With MACE-MPA-0 (machine-learned potential), we obtain for the Sc3RhCo2(110) surface [P4/mmm] (8.8 Å film) a surface formation energy of 1.60 J/m². Calculations on the Ti2TaNb8(110) surface [C2/m] (8.6 Å film) with DFT (PBEsol) yield a surface formation energy of 2.54 J/m². Calculations on the Hf3PTe3(010) surface [P21/m] (9.6 Å film) with r2SCAN meta-GGA yield a surface formation energy of 1.00 J/m². With r2SCAN meta-GGA, we obtain for the MnGe(10-10) surface [P6/mmm] (11.6 Å film) a surface formation energy of 1.31 J/m². Calculations on the VMo(110) surface [Fd-3m] (10.8 Å film) with PET-OMat-S (machine-learned potential) yield a surface formation energy of 2.65 J/m². With r2SCAN meta-GGA, we obtain for the (001) surface of TiCoAl [Cmcm] (6.0 Å film) a surface formation energy of 2.15 J/m². With DFT (PBEsol), we obtain for the (11-20) surface of Ru2Ni2Cu3 [R3m] (5.1 Å film) a surface formation energy of 2.53 J/m². Calculations on the (11-20) surface of HgZn2S3 [R3m] (3.9 Å film) with DFT (PBEsol) yield a surface formation energy of 0.28 J/m². With DFT-LDA, we obtain for the (010) surface of CaYAgS3 [P21/m] (7.8 Å film) (remark: doubtful: it includes the strain energy of another functional's geometry) a surface formation energy of 0.90 J/m². With HSE06 hybrid DFT, we obtain for the (11-20) surface of HgZn4S2Te3 [R3m] (4.1 Å film) (remark: doubtful: it includes the strain energy of another functional's geometry) a surface formation energy of 0.10 J/m². Calculations on the (100) surface of HfGe2 [Cmcm] (3.8 Å film) with HSE06 hybrid DFT (remark: doubtful: it includes the strain energy of another functional's geometry) yield a surface formation energy of 1.61 J/m². With PET-OMat-S (machine-learned potential), we obtain for the (100) surface of Mg2Rh2Zn [P4/mbm] (12.9 Å film) a surface formation energy of 1.59 J/m². Calculations on the (010) surface of Rb2TiF5 [Immm] (6.3 Å film) with PBEsol+SOC (remark: doubtful: it includes the strain energy of another functional's geometry) yield a surface formation energy of 0.43 J/m². Calculations on the Fe8Al3(10-11) surface [R-3m] (3.4 Å film) with SevenNet-l3i5 (machine-learned potential) yield a surface formation energy of 2.48 J/m². Calculations on the (11-20) surface of TaNbC2 [R3m] (4.6 Å film) with PET-OMAD-S (machine-learned potential) yield a surface formation energy of 3.27 J/m². With r2SCAN meta-GGA, we obtain for the (010) surface of Sc6Cu5Zn [Cmmm] (13.7 Å film) a surface formation energy of 1.39 J/m². Calculations on the Zr3Ti3Ge2Si(10-10) surface [P-62m] (12.1 Å film) with r²SCAN+SOC (remark: doubtful: it includes the strain energy of another functional's geometry) yield a surface formation energy of 2.25 J/m². Calculations on the Co2Pt3Ni(0001) surface [P-3m1] (6.4 Å film) with DFT (PBEsol) yield a surface formation energy of 1.49 J/m². With DFT (PBEsol), we obtain for the VCr3(110) surface [Cmcm] (9.3 Å film) a surface formation energy of 3.63 J/m². With r2SCAN meta-GGA, we obtain for the Ir3Zn(100) surface [Imm2] (5.4 Å film) (remark: doubtful: it includes the strain energy of another functional's geometry) a surface formation energy of 2.61 J/m². Calculations on the NbRuNiAl(110) surface [F-43m] (10.7 Å film) with DFT-LDA (remark: doubtful: it includes the strain energy of another functional's geometry) yield a surface formation energy of 2.22 J/m². With BEEF-vdW, we obtain for the Ti4FeRh(101) surface [P4/mmm] (8.6 Å film) (remark: doubtful: it includes the strain energy of another functional's geometry) a surface formation energy of 2.29 J/m². Calculations on the Ta4Mo3(0001) surface [R-3m] (6.5 Å film) with WC (remark: doubtful: it includes the strain energy of another functional's geometry) yield a surface formation energy of 3.18 J/m². Calculations on the ordered W1.5Mo1.5Al(10-10) surface [R32] (10.1 Å film) with optPBE-vdW (remark: doubtful: it includes the strain energy of another functional's geometry) yield a surface formation energy of 2.97 J/m². Calculations on the ordered Ga0.2Al0.8P0.4As0.6(100) surface [I-4m2] (5.9 Å film) with r²SCAN+rVV10 (remark: doubtful: it includes the strain energy of another functional's geometry) yield a surface formation energy of 1.07 J/m². Calculations on the YFePdSi2(100) surface [I-4m2] (11.8 Å film) with HSE06 hybrid DFT (remark: doubtful: it includes the strain energy of another functional's geometry) yield a surface formation energy of 1.02 J/m². Calculations on the YPtSn(10-10) surface [P-62m] (6.4 Å film) with HSE06 hybrid DFT (remark: doubtful: it includes the strain energy of another functional's geometry) yield a surface formation energy of 1.39 J/m². With HSEsol+SOC, we obtain for the ordered Ta0.5Nb0.5W(110) surface [P4/mmm] (9.1 Å film) (remark: doubtful: it includes the strain energy of another functional's geometry) a surface formation energy of 3.31 J/m². With DFT (PBEsol), we obtain for the KBa2BiO5(010) surface [Immm] (12.9 Å film) a surface formation energy of 0.67 J/m². Calculations on the (001) surface of Au2Pd3Sn2 [C2/m] (6.5 Å film) with DFT (PBEsol) yield a surface formation energy of 1.05 J/m². Calculations on the ordered Cd0.8Hg0.2S0.8Se0.2(010) surface [Imm2] (6.3 Å film) with HSE06 hybrid DFT yield a surface formation energy of 0.37 J/m². Calculations on the (111) surface of NbW [Fd-3m] (14.8 Å film) with PBEsol+SOC yield a surface formation energy of 3.21 J/m².